DFT results

a free-standing (110) film of 10 cation layers cut from rock salt (Fm-3m) GaN, 2×2 cell, with 5 H2O taken up on each face per 50 Å² cell by PBEsol on r2SCAN+rVV10 geometries (remark: not checked against measurements; sensitive to the arrangement of H) => magnitude of the vacuum potential step across the slab 0.02 eV
titanium trialuminide [I4/mmm], diffusion of interstitial Br, stable configuration: substitutional Br on the Al sublattice plus the ejected Al atom by PBEsol on rescaled r2SCAN geometries (remark: not checked against measurements) => migration energy Em within the (001) plane excluding ZPE 0.91 eV, activation energy for migration in the (001) plane including r2SCAN zero-point energy 0.91 eV
α-AlF3(01-12) at its sixfold site, reaction Al(dmae)* + 2 F* → Al vacancy + AlF2(dmae)(g) (dmae = 2-dimethylaminoethoxide) at a top Al atom (originally bonded to 6 F), 1.92 nm² cell by HSE06-D3(BJ)//r2SCAN+rVV10 (remark: not checked against measurements) => etch product desorption energy 5.24 eV
an extra O atom in amorphous TiB2, mean over cells, no tunneling by RPBE + harmonic transition-state theory on rescaled r2SCAN geometries and vibrations (remark: not checked against measurements; the glass itself settled at a site, which makes this unsure; the glass itself settled at a saddle, which makes this unsure; a most stable site has a host atom moved to another place, and a lower one may have been missed; an unconverged hop may be higher; a lower path may have been missed; for H in metallic glasses such barriers are mostly above the measured ones; a learned potential made the glass; may be off by several orders of magnitude) => log10 of the diffusion coefficient in m²/s at 25 °C -63.1, log10 of the diffusion coefficient in m²/s at 100 °C -51.7, log10 of the diffusion coefficient in m²/s at 400 °C -31.6
amorphous indium gallium oxide with an atomic In:Ga ratio of 2:1, O atom (bonded to 2 In and 2 Ga; 3.49 Å from the defect) at an O vacancy holding one H (charge +1; as H on metal; the missing O was bonded to 1 In and 2 Ga; nearest metals Ga at 1.8 Å, Ga at 2.0 Å, In at 2.6 Å, In at 3.3 Å and In at 3.3 Å) by HSE06 on r2SCAN geometries (remark: such values missed their lab check; a learned potential made the glass) => ¹⁷O quadrupolar coupling constant C_Q 2.16 MHz
loss of one H atom from adsorbed C2H5 to the surface, forming CH3CH* and H*, on Al-terminated Ni2Al3(10-11) by harmonic transition-state theory on r2SCAN+rVV10//rev-vdW-DF2 (remark: the same calculation in rev-vdW-DF2 missed its lab check on barriers) => log10 of the forward rate constant in s⁻¹ at 200 °C -2.6, log10 of the forward rate constant in s⁻¹ at 300 °C 0.0, log10 of the forward rate constant in s⁻¹ at 400 °C 1.9, log10 of the reverse rate constant in s⁻¹ at 300 °C, per site at unit coverages 0.0
outward diffusion of O at the Si/Ti-terminated C54-TiSi2(131) surface, axes a < b < c, 1.4 O atoms/nm², from its most stable site 2.15 to 4.3 Å deep to that up to 2.15 Å deep by rev-vdW-DF2 (remark: not checked against measurements; a lower route may have been missed; not the effective barrier, as the route passes a lower minimum that would trap the atom) => ETS − EIS without zero-point energy 0.46 eV
elemental silicon, defect pair of Au on a lattice site and a Fe interstitial, lowest-energy structure taken separately for each charge by HSE (remark: the spin is unsure) => (0/-) CTL above the VBM 0.81 eV, d(ET − EV)/dp, 0/-1 level 6 meV/GPa, pressure coefficient of the depth of the (0/-1) charge transition level below the conduction band edge -24 meV/GPa
lone W adatom on two epitaxial Pd monolayers strained to the in-plane lattice of the underlying Cu(100) by GGA-PBEsol (remark: not checked against measurements; the adatom is metastable, as it's lower once it enters or rearranges the surface; it may sink or react before it hops; the adatom is partly embedded, or the surface buckles under it; probably depends on the cell's size; the added element's arrangement is assumed) => adatom–surface atom exchange barrier, Eex 0.344 eV
Sc-substituted Zn0.67Mg0.33O in the zinc blende structure, 4.17% of cation sites, charge-balanced by empty cation sites (2.08% of cation sites), σ = 0, single SQS configuration, Zn29Mg16Sc2O48 by r²SCAN (remark: not checked against measurements) => a-axis lattice constant 4.569 Å
elemental rhodium [Fm-3m], H-N interstitial pair, 108 atoms in the defect-free supercell by r²SCAN (remark: not checked against measurements) => maximum binding energy among the configurations examined (attraction positive) -0.016 eV
second intermediate in the aqueous cleavage of the Si-O bond of Si(NH2)(OH)2-OSiH3 (a cluster model of silicon oxynitride) by H3PO4 with H3O⁺, 3 further explicit waters, etchant at 1 mol/L, its parts already together, associative path; at this point: adduct by B3LYP-D4/C-PCM => Si-O bond distance (bond to the leaving group) 1.706 Å
monoclinic hafnium(IV) oxide [P2_1/c], defect pair of a Lu-for-Hf substitution and a vacancy on the O sublattice, at the O site with 3 Hf neighbors (average distance 2.08 Å), spin moment 1 μB in the 0 charge state and 0 μB in the -1 charge state by HSE (remark: the host also self-traps holes; such energies were too low in their lab check) => vertical PL energy, valence band hole captured by the defect at q = -1 3.55 eV, Franck-Condon photoionization energy for hole release from charge 0 5.46 eV
non-crystalline In–Ga–Zn oxide with [In]:[Ga]:[Zn] = 2:1:3, O atom (bonded to 2 In and 2 Zn at 2.00 to 2.19 Å), defect-free quenched configuration #7 by LAK on r2SCAN geometries (remark: such values missed their lab check; a learned potential made the glass) => ¹⁷O quadrupolar coupling constant C_Q -2.87 MHz
Al0.25Ga0.75N(0001)–Al2O3 interface structure, Al atom (bonded to 1 H at 1.73 Å and 4 N at 1.93 to 1.99 Å; bonded to the added H; 4.2 Å into the Al0.25Ga0.75N from the interface at the N face (000-1) of Al0.25Ga0.75N) at interstitial H (charge -1; 4.8 Å into the Al0.25Ga0.75N from the interface at the N face (000-1) of Al0.25Ga0.75N) in a stack by HSE (remark: one small model of the interface; the glass has partly ordered) => aluminum partial atomic charge (IAO scheme, ground state) 1.01 e
copper dialuminide [I4/mcm], randomly distributed F interstitials, defect-to-lattice-site ratio 2.9:100 by r2SCAN on PBEsol geometries => electronic density of states at the Fermi energy, N(EF) 0.31 states/(eV atom)
NH/TiN(111) (1 ML, bulk-continuation N sites), Al atom (bonded to 3 C, and to N of the surface) of intact adsorbed AlMe3, adsorbed at a surface density of 1.08 × 10¹⁴ per cm² by r2SCAN ΔSCF on r2SCAN+rVV10 geometries (remark: not checked against measurements; an idealized termination) => initial-state part of the Al 2p3/2 shift (relative to Al bonded to 3 C in gaseous AlMe3, after adding the adsorbate-free surface's work function) -2.17 eV
elemental ruthenium [P6_3/mmc], randomly distributed substitutional Ag on Ru sites, mean over directions with stationary atoms, 12.0 defects for every 100 sites of the host lattice by PBEsol + Kubo-Greenwood => residual electrical resistivity 49.0 micro-ohm cm, specific residual resistivity of the defects ρ0/c 4.1 μΩ cm per % of sites
H3PO4-mediated Si–O bond scission in the SiO2 model cluster SiF3-OSiF3 in water, 3 additional explicit waters, etchant concentration 1 mol/L, associative mechanism, alternative to the lowest-energy path located by ωB97M-V/C-PCM//B3LYP-D4 (remark: this method missed its lab check) => ΔG‡ at 25 °C (maximum rise in G from the reactants or any prior minimum) 51.3 kJ/mol
amorphous In-Ga-Zn oxide (In:Ga:Zn = 1:1:2), O atom (bonded to 1 In, 1 Ga and 1 Zn; 3.06 Å from the defect) at interstitial H (charge -1; as H on metal; nearest metals Zn at 1.7 Å, In at 2.0 Å, In at 2.8 Å, Zn at 3.1 Å and Ga at 3.4 Å) by LAK on r2SCAN geometries (remark: such values missed their lab check; a learned potential made the glass; usually not the lowest form at this charge) => ¹⁷O quadrupolar coupling constant C_Q 3.71 MHz
cadmium(II) telluride, Cr-for-Cd substitution, chemical potentials referenced to the elemental phases by rev-vdW-DF2 with HSE06 band edges (remark: not checked against measurements) => formation energy with the Fermi level at midgap 1.57 eV, preferred defect charge q with the electron chemical potential at mid-gap 0.00 e
amorphous gallium zinc oxide with an atomic Ga:Zn ratio of 1:5, O atom (bonded to 4 Zn; 3.02 Å from the defect) at an O vacancy (charge 0; the missing O was bonded to 1 Ga and 2 Zn; nearest metals Ga at 1.5 Å, Zn at 1.5 Å, Zn at 2.2 Å, Zn at 3.2 Å and Zn at 3.6 Å) by HSE06 on r2SCAN geometries (remark: such values missed their lab check; a learned potential made the glass) => ¹⁷O quadrupolar coupling constant C_Q 3.99 MHz
amorphous indium gallium oxide with an atomic In:Ga ratio of 3:1, In atom (bonded to 6 O at 2.12 to 2.19 Å), defect-free quenched configuration #8 by r2SCAN with semicore states (remark: such values missed their lab check, which had only other elements; a learned potential made the glass; the sign means little, as η is near 1) => ¹¹⁵In quadrupolar coupling constant C_Q 87 MHz
Ta2C [P-3m1], interstitial Cr by optB86b-vdW on r2SCAN geometries (remark: not checked against measurements) => heat of solution of Cr from bulk chromium 4.83 eV
pristine AlN(10-10), C atom (in C9H24HfN3; bonded to 3 H and N; C-N 1.47 Å) of reacted Hf(NEtMe)4 (split into C9H24HfN3 (on Al and N) and C3H8N (on Al)), adsorbed at a surface density of 0.59 × 10¹⁴ per cm² by HSE06 ΔSCF on r2SCAN+rVV10 geometries (remark: its lab check passed, but had no case like this; other products may be lower) => C 1s binding energy (referenced to the vacuum level of the adsorbate-free surface, calibrated to one measured line) 290.22 eV
(101)-oriented alpha-cristobalite SiO2 with a silanol number of 4.9 OH/nm2 (all single silanols), reaction Y-O-H* + LaCp3 → Y-O-La(C5H5)2* + CpH (next cycle's ligand exchange; following O-H* + YCp3 → O-Y(C5H5)2* + CpH and then O-Y(C5H5)2* + H2O → O-Y(C5H5)(OH)* + CpH and then O-Y(C5H5)(OH)* + H2O → O-Y(OH)2* + CpH; the grafted Y is bonded to three O and one OH of the surface), calculated in a cell of 1.63 square nanometers by rev-vdW-DF2//r2SCAN+rVV10 (remark: not checked against measurements; a surface group had already gained or lost an atom, unlike in the equation; the starting fragment isn't quite the equation's) => energy of adsorption of the unreacted species (exothermic taken as negative) -1.78 eV, net energy change from isolated reactants to isolated products -0.25 eV, reaction energy ΔE at the best site sampled, with reactants and products at infinite separation -0.78 eV, energy of the adsorbed products relative to the separated reactants, prior to desorption -0.95 eV, energy required to desorb the gaseous product 0.70 eV
H-adatom-decorated Mn_Mo in isolated 1L 2H-MoSe2 by r2SCAN+rVV10 + spin-orbit coupling (remark: the same atoms are lower as another defect; such values missed their lab check) => (+/0) CTL above the VBM 0.24 eV, (+/0) CTL below the CBM 1.22 eV, charge-state transition energy E(+1/0) on the absolute vacuum scale -5.24 eV, (0/-) CTL above the VBM 1.02 eV, (0/-) CTL below the CBM 0.44 eV, charge-state transition energy E(0/-1) on the absolute vacuum scale -4.46 eV
the aqueous conversion of [Hg(C5H7O2)(H2O)3]⁺ (roughly seesaw, singlet, ligand bound by 1 C) to [Hg(C5H7O2)(H2O)]⁺ (linear, singlet, ligand bound by 1 C), balanced by liquid water; ligand, in any protonation state: acetylacetonate by ωB97M-V/SMD//B3LYP-D4 with no outer waters (remark: not checked against measurements) => standard-state Gibbs free energy change (25 °C) -3.6 kJ/mol
4H-SiC [P63mc], P on Si's site next to a vacancy of Si, in its lowest form at each charge by r²SCAN (remark: not checked against measurements) => minimum principal component of the elastic dipole tensor, charge state -1, Fermi level at the valence band maximum (positive for expansion) -1.8 eV, elastic dipole tensor, middle principal component, q = -1, EF at VBM, positive if the defect expands the lattice -0.4 eV, elastic dipole tensor, max. principal value (q = -1, EF at VBM, > 0 for expansion) 4.5 eV
(001)-oriented monoclinic HfO2 on amorphous SiO2, O atom (bonded to 1 Al at 1.90 Å and 2 Hf at 2.15 to 2.19 Å; bonded to the added Al; 1.8 Å into the monoclinic HfO2 from the interface) at an O vacancy with 2 Al in place of 2 Hf beside it (charge -2; 1.3 Å into the monoclinic HfO2 from the interface) in a stack by HSE06 ΔSCF (remark: atoms' shifts narrowly missed their lab check; one small model of the interface; includes a wider rearrangement of the stack) => O 1s core-level shift relative to the mean binding energy inside the defect-free monoclinic HfO2 -0.94 eV
non-crystalline In–Ga–Zn oxide with [In]:[Ga]:[Zn] = 2:3:1, Ga atom (bonded to 4 O; to 5 O without the defect; 3.93 Å from the defect) at interstitial H (charge -1; as H on metal; nearest metals In at 1.8 Å, Zn at 1.9 Å, Ga at 2.3 Å, In at 2.6 Å and In at 3.5 Å) by r²SCAN (remark: such values missed their lab check; a learned potential made the glass; usually not the lowest form at this charge; includes a lasting rearrangement of the glass) => ⁷¹Ga QCC (C_Q) 20.1 MHz, asymmetry parameter of the nuclear quadrupole interaction 0.38
anatase titanium(IV) oxide [I4_1/amd], defect pair of a N-for-O substitution and an Y-for-Ti substitution, charge +1, spin 1/2, about Cs symmetry, nucleus: N with 1 O at 1.34 Å, 2 Ti at 1.98 to 2.13 Å and 1 Y at 2.42 Å, part of the defect and with the most spin by DD-PBE0 on HSE06 geometries (remark: the sign means little, as η is near 1) => quadrupolar coupling constant CQ for nitrogen-14 -4.49 MHz